rev-vdW-DF2 gives a single F adatom on bare RuAl(110) (remark: the same calculation in r2SCAN+rVV10 missed its lab check on barriers) a lowest hopping diffusion barrier of 0.057 eV and a hopping diffusion barrier along the second easiest direction of 0.661 eV.

ωB97M-V//ωB97X-D3(BJ) predicts that the product complex of the gas-phase protolysis Ir(Me-amd)(CO)2 + HCl → IrCl(CO)2 + HMe-amd (singlet; HMe-amd: N,N'-dimethylacetamidine, Me-amd: N,N'-dimethylacetamidinate) (remark: not checked against measurements) has a relative enthalpy at 298 K (vs. separated reactants) of -129.4 kJ mol⁻¹.

HSE06 on r2SCAN+rVV10 geometries gives a freestanding (011)-oriented Hf₀.₅Zr₀.₅O₂ thin film 8 cation layers thick, cut from the ferroelectric orthorhombic Pca2_1 phase (polarized along c, alternating planes of hafnium and zirconium, ion pairs added at 1 per 37 Å², F⁻ on the positive face and H⁺ on the negative face) (remark: not checked against measurements; the bare film is only metastable; sensitive to the arrangement of H) an ionisation potential shift relative to the clean slab (measured from the bulk valence band maximum, averaged over the two faces) of 1.19 eV.

r2SCAN+rVV10//rev-vdW-DF2 gives atomic Si adsorbed on Si-terminated NiSi2(111) precovered with 5.2 CH3 per nm² (cell cross-section 1.15 nm^2) (remark: the same calculation in rev-vdW-DF2 missed its lab check on clean surfaces) a reaction energy of formation from gaseous SiH₄ and gaseous H₂ of 0.12 eV and a shift in adsorption energy vs. the clean surface (positive if weaker) of 0.10 eV.

HSE06 (partly with r2SCAN force constants) + T-matrix and Boltzmann transport gives Ir on the C site in 4H-SiC [P6₃mc] (4H polytype, C k site, charge state -1, Ir relaxed off-site, free-carrier scattering neglected, defect concentration 1×10²⁰ cm⁻³) (remark: the same calculation in r2SCAN missed its lab check on dopants that give free carriers; from a small supercell, whose images affect the defect strongly) an avg. phonon-defect scattering rate (ΔM only, f = 2 THz) of 4.9 ns⁻¹, an avg. phonon-defect scattering rate (ΔM only, f = 3 THz) of 64 ns⁻¹, an avg. phonon-defect scattering rate (ΔM only, f = 4 THz) of 800 ns⁻¹, an avg. phonon-defect scattering rate (ΔM only, f = 6 THz) of 140 ns⁻¹, an avg. phonon-defect scattering rate (ΔM only, f = 8 THz) of 63 ns⁻¹ and an avg. phonon-defect scattering rate (ΔM only, f = 12 THz) of 80 ns⁻¹.

r2SCAN predicts that an H atom (neighbours Zn at 1.63 Å (which has 4 O), Zn at 1.77 Å (4 O); nearest O at 2.60 and 2.61 Å) at an O vacancy with one H 2.5 Å away (charge -1; as H on metal; the missing O was bonded to 1 Ga and 2 Zn; the metals nearest to the vacant site are Ga at 1.6 Å, Zn at 1.7 Å, Zn at 2.2 Å, Ga at 2.9 Å and Ga at 3.3 Å) in non-crystalline Ga-Zn oxide of metal composition Ga:Zn = 1:1 (remark: such values missed their lab check, which had only other elements; a learned potential made the glass; metals trap two of the electrons) has a nuclear quadrupole coupling constant C_Q of ²H of 0.070 MHz and a η (EFG) of 0.23.

optB86b-vdW on r2SCAN geometries predicts that Hf on the Ru site in RuSi [Pm3̄m] (remark: not checked against measurements; may not be converged with the cell's size) has a heat of solution of hafnium (references: bulk Hf and bulk Ru) of 2.13 eV.

a collision-limit estimate on r2SCAN-D4//PBE0-D3(BJ) predicts that the gas-phase reaction Cr(Me-amd)3 → Cr(Me-amd)2 + Me-amd (Me-amd: N,N'-dimethylacetamidinato) (remark: not checked against measurements) has an upper bound on log10(k∞/s⁻¹) at 200 °C of -12.7, an upper bound on log10(k∞/s⁻¹) at 300 °C of -7.0 and an upper bound on log10(k∞/s⁻¹) at 400 °C of -3.0.

HSE06 gives an N atom (bonded to 1 H at 1.02 Å and 2 Si at 1.77 to 1.79 Å; bonded to the added H; 0.4 Å into the Si from the interface) at interstitial H (charge +1; 0.4 Å into the amorphous Si3N4 from the interface) in a stack of Si(001)–Si₃N₄ interface (remark: one small model of the interface; a bond of the stack has broken) a q_N (IAO, ground state) of -0.98 e.

r2SCAN gives Mo on Cd's site in zinc-blende CdTe [F-43m] (net spin 2 μB at charge +2 and 3 μB at charge +1) (remark: this method missed its lab check) a (2+/+) CTL above the VBM of 0.37 eV and a (2+/+) CTL below the CBM of 0.80 eV.

r2SCAN+rVV10//rev-vdW-DF2 predicts that the reaction TiBr4* → TiBr3* + Br* on Al-terminated γ-TiAl(110) precovered with 8.8 CH3 per nm² (cell cross-section 1.37 nm^2) (remark: the same calculation in rev-vdW-DF2 missed its lab check on clean surfaces' barriers; the surface itself rearranges; counts from the reactant's rearranged layer; the top may be too high, as its layer is in a higher form than the reactant's; the search may have missed a lower arrangement of the layer; may include a further rebuilding of the surface; the layer is metastable; only an estimate, as no saddle converged; the slab's lower magnetic state isn't used) has an energy of the activated complex relative to the reactant in the gas phase of 0.18 eV.

HISS predicts that an interfacial Si dangling bond with two Si and one Ge neighbours at SiO₂ on Si₀.₅Ge₀.₅(001) coherently strained to Si (0.8 Å into the Si0.5Ge0.5 from interface 2, total charge 0, reaction: Si-H + HF → Si-F + H2) (remark: one path at one site in one model; the reactants have a lower arrangement; not checked against measurements) has a ΔEIS relative to a lone neutral passivated DB and HF gas of 0.10 eV.

LAK ΔSCF on r2SCAN geometries predicts that a Ga atom (neighbours O at 1.82, 1.85 and 1.85 Å; H at 1.67 Å; nearest metal Ga at 2.98 Å; 1.67 Å from the defect) at an O vacancy holding one H (charge +1; as H on metal; the missing O was bonded to 3 Ga; nearest metals Ga at 1.8 Å, Ga at 1.8 Å, Ga at 3.3 Å, Ga at 3.4 Å and Ga at 3.4 Å) in amorphous indium gallium zinc oxide with an atomic ratio of In:Ga:Zn = 1:3:2 (remark: not checked against measurements; a learned potential made the glass; without the cell's charged background, about 0.2 eV higher per unit of positive charge) has a XPS chemical shift ΔEb of the Ga 2p level relative to its mean in the defect-free film of 0.63 eV.

r2SCAN+rVV10 gives the reaction Si-Si + HBr → Si-Br + H-Si of one molecule with one Si-Si bond in hydrogenated amorphous silicon carbide (SiC:H) with 42% H (modelled as Si40C44H60) (at one 2.39 Å bond picked as typical, with the attacked Si bonded to 1 H, 2 C and 1 Si, and the leaving Si to 2 C and 2 Si at angles of 95°, 115° and 130° to the bond) (remark: not checked against measurements; the glass is a bond-switching model) a reactant complex energy with respect to the isolated molecule and the empty glass of 0.54 eV.

r2SCAN+rVV10 gives a surface W atom (bonded to 10 W, and to Cl and Al of the adsorbate; 0.1 Å above the adsorbate-free surface's top heavy atom; one of 2 alike) beside intact adsorbed AlCl3 on uncovered (110) face of tungsten (adsorbed at an areal density of 0.88/nm²) (remark: at best metastable, as a reacted form is lower) a minimum bond distance r_min(W–W) of 2.73 Å, a longest W-W bond distance of 3.24 Å, a substrate–adsorbate bond distance d(W–Cl) of 2.57 Å and a substrate–adsorbate bond distance d(W–Al) of 2.94 Å.

HISS gives N-on-O substitution near the SiO₂/polar Al₀.₂₅Ga₀.₇₅N interfaces (1.2 Å inside the a-SiO₂ layer, measured from interface 2 with the N-face (0001̄) of Al₀.₂₅Ga₀.₇₅N, site bonded to 2 Si atoms) (remark: one site in one model; a metastable level in HSE06; includes a wider rearrangement of the stack; not converged with the cell's size; the same calculation in HSE06 missed its lab check) a thermodynamic charge-state transition energy (+1/0) from the valence band top of Al₀.₂₅Ga₀.₇₅N of 3.19 eV.

HSE06 gives a Si atom (bonded to 1 P at 2.34 Å, 2 Si at 2.35 to 2.36 Å and 1 Ge at 2.45 Å; bonded to the added P; 0.8 Å into the Si0.75Ge0.25 from the interface) at a Si dangling bond (backed by two O and one Si) with P in place of the Si (charge 0; 1.5 Å into the amorphous SiO2 from the interface) in a stack of SiO2 on Si0.75Ge0.25(110) strained to Si (remark: one small model of the interface) a q_Si (IAO, ground state) of -0.11 e.

r2SCAN predicts that an O atom (of a hydroxyl; neighbours Ga at 2.05 Å (which has 6 O), Ga at 2.12 Å (5 O), Ga at 2.19 Å (5 O); H at 0.979 Å; 0.98 Å from the defect) at interstitial H (charge +1; as a hydroxyl; nearest metals Ga at 2.5 Å, Ga at 2.5 Å, Ga at 2.6 Å, Ga at 2.8 Å and Ga at 2.8 Å) in amorphous Ga₂O₃ (remark: not checked against measurements; a learned potential made the glass; without the cell's charged background, about 0.2 eV higher per unit of positive charge; with the core hole its sign may differ) has an O 1s BE shift (initial state only) vs. mean O BE of the defect-free film of 0.80 eV and an O 1s BE shift (initial state only, same atom, defective minus pristine) of 1.14 eV.

HSE06 predicts that the complex formed by a Ca vacancy and interstitial F in CaF₂ [Fm3̄m] (global-minimum configuration found for each charge state) (remark: not checked against measurements) has a relaxation volume ΔV_rel of the 0 charge state of 12.9 Å³.

DD-RSH-CAM predicts that Ag on the As site in As₂Se₃ [C2/m] (4i Wyckoff site, 6 Se neighbours, mean distance 2.68 Å) (remark: a charge may not be stable; a further charge may be stable; this method missed its lab check) has a minimum stable charge q_min of -4 e.

binary-encounter-Bethe (BEB) theory on G0W0 levels//ωB97X-D3(BJ) predicts that gaseous Te(NHMe)(NEtMe) (name: (ethylmethylamido)(methylamido)tellurium) (remark: not checked against measurements) has an electron-impact TICS at 50 eV of 22.1 Å², an electron-impact TICS at 70 eV of 22.9 Å², an electron-impact TICS at 100 eV of 21.9 Å², an electron-impact TICS at 200 eV of 16.9 Å², an electron-impact TICS at 500 eV of 9.74 Å² and an electron-impact TICS at 1000 eV of 5.86 Å².

r2SCAN ΔSCF on HSE06 geometries predicts that an O atom (bonded to 3 Al at 1.78 to 1.89 Å; 2.9 Å from the defect's centre; 5.3 Å into the amorphous Al2O3 from the other interface) at an O vacancy with added Cl (charge +1; 5.2 Å into the amorphous Al2O3 from the interface) in a stack of all-amorphous Al₂O₃-on-InGaZnO₄ stack (remark: atoms' shifts narrowly missed their lab check; one small model of the interface) has an O 1s core-electron binding energy shift (ΔCEBE), zeroed at the interior average of the amorphous Al₂O₃ film without the defect of 0.78 eV.

r2SCAN predicts that an O atom (bonded to 3 In; 3.99 Å from the defect) at an O vacancy holding one H (charge +1; as H on metal; the missing O was bonded to 4 In; nearest metals In at 2.0 Å, In at 2.1 Å, In at 2.2 Å, In at 2.9 Å and In at 3.5 Å) in amorphous In₂O₃ (remark: not checked against measurements; a learned potential made the glass; without the cell's charged background, about 0.2 eV higher per unit of positive charge; with the core hole its sign may differ) has an O 1s BE shift (initial state only) vs. mean O BE of the defect-free film of -0.05 eV and an O 1s BE shift (initial state only, same atom, defective minus pristine) of -0.06 eV.

DD-PBE0 on HSE06 geometries predicts that Ge on the Hf site in HfSiO₄ [I4₁/amd] (charge +1, spin 1/2, about C1 symmetry, nucleus: Ge with 6 O at 1.89 to 2.01 Å, part of the defect, 2.91 Å from the atom with the most spin) (remark: the sign means little, as η is near 1) has a germanium-73 quadrupole coupling constant (QCC) of -25.1 MHz.

r2SCAN predicts that oxygen vacancy (V_O) close to the interface between amorphous ZrO₂ and amorphous SiO₂ (5.6 Å deep in a-SiO₂ from interface 2, bonded to 2 Si, for EF at the valence band edge of a-ZrO₂ and O₂ molecules as the reservoir) (remark: one site in one model; includes a wider rearrangement of the stack; not converged with the cell's size; not checked against measurements) has a formation energy for a defect charge of +2 of 1.27 eV.

HSE06 gives Hf on Al's site next to a vacancy of N in wurtzite AlN [P63mc] (net spin 0 μB at charge +2 and 1 μB at charge +1) (remark: the pair isn't bound at some charges; such energies were too low in their lab check) an Eem^vert (e⁻ capture, initial q = +2) of 2.03 eV, a vertical photoionization energy for electron emission from charge state +1 of 3.48 eV, a vertical emission energy for recombination of a valence band hole with the defect in charge state +1 of 2.11 eV and a vertical photoionization energy for hole emission from charge state +2 of 3.57 eV.

a mean-field microkinetic model on r2SCAN+rVV10//rev-vdW-DF2 (worse than guessing on published processes) gives Ru thermal ALD on Ru(101̄1) with Ru(TMM)(CO)₃ as precursor and O₂ then H₂ as co-reactants (doses: 10 Pa for 2 s then 100 Pa for 10 s then 100 Pa for 10 s, with 5 s purges, tmm: trimethylenemethane) (remark: this model missed its lab check; the model has no sink for the precursor's carbon, so any that stays limits growth; saturation is unsure, as dense layers rebuild the surface) an ALD window start temperature (temperature scan 50 to 400 °C) of 50 °C.

r2SCAN+rVV10 gives a free-standing (001) slab of antipolar orthorhombic (Pbca) HfO₂ with 6 cation layers (indexed to 10.0 Å × 5.2 Å × 5.0 Å, uncovered surfaces, 1 La for Hf and 1 H_i per 52 Å² of cell area, dopants in the subsurface cation layer) (remark: not checked against measurements; includes a move of the H to the surface) a dopant-induced mean bond-vector change of cation layer 1 (layers counted from the face near the dopants) of 0.35 Å, a dopant-induced mean bond-vector change of cation layer 2 (layers counted from the face near the dopants) of 0.21 Å, a dopant-induced mean bond-vector change of cation layer 3 (layers counted from the face near the dopants) of 0.04 Å, a dopant-induced mean bond-vector change of cation layer 4 (layers counted from the face near the dopants) of 0.01 Å, a dopant-induced mean bond-vector change of cation layer 5 (layers counted from the face near the dopants) of 0.00 Å and a dopant-induced mean bond-vector change of cation layer 6 (layers counted from the face near the dopants) of 0.00 Å.

transition-state theory on HSE06//r2SCAN+rVV10 with r2SCAN+rVV10's prefactor predicts that a single Zn adatom supported on a WS₂ monolayer sheet (remark: the same calculation in r2SCAN+rVV10 missed its lab check on barriers; only a scale, as the barrier is under 3 kT) has an adatom hop rate per path along the easy diffusion direction at 25 °C of 5.7e+11 s⁻¹, an adatom hop rate per path along the easy diffusion direction at 100 °C of 5.8e+11 s⁻¹, an adatom hop rate per path along the easy diffusion direction at 250 °C of 5.9e+11 s⁻¹ and an adatom hop rate per path along the easy diffusion direction at 400 °C of 6e+11 s⁻¹.

r2SCAN+rVV10//rev-vdW-DF2 gives H transfer from adsorbed CpH to the Al-terminated Ni₂Al₃(101̄1) surface to leave adsorbed Cp (remark: the same calculation in rev-vdW-DF2 missed its lab check) an Ea from the adsorbed reactant of 0.82 eV and an energy of the activated complex relative to the reactant in the gas phase of -1.31 eV.

HSE06 gives a Si dangling bond (backed by two Si and one O) with added S near the interface of HfO2 on Si(001) (0.5 Å into the Si from interface 1, the upper (001) face of Si against HfO2) (remark: one site in one model; the site was built around H, so may be tight; a lower structure may be missing; the passivant also bonds to other atoms; not checked against measurements) an Eb(S) at constant q = 0 (vs. free S atom, Eb > 0 means bound) of 3.82 eV, an Eb(S) at constant q = -1 (vs. free S atom, Eb > 0 means bound) of 4.68 eV, an energy required to remove S as a free atom with EF at the center of the Si bandgap of 4.22 eV and a S binding energy with respect to the isolated atom, Fermi energy at the conduction-band edge of Si (positive if binding is favourable) of 4.68 eV.

LAK ΔSCF on r2SCAN geometries gives an In atom (neighbours O at 2.04, 2.10, 2.12, 2.13 and 2.15 Å; nearest metal In at 3.19 Å; 2.6 Å from the defect) at interstitial H (charge +1; as a hydroxyl; nearest metals In at 2.6 Å, In at 2.8 Å, In at 2.9 Å, In at 2.9 Å and In at 3.1 Å) in non-crystalline In-Zn oxide of metal composition In:Zn = 5:1 (remark: not checked against measurements; a learned potential made the glass; without the cell's charged background, about 0.2 eV higher per unit of positive charge) a XPS chemical shift ΔEb of the In 3d level relative to its mean in the defect-free film of -0.01 eV.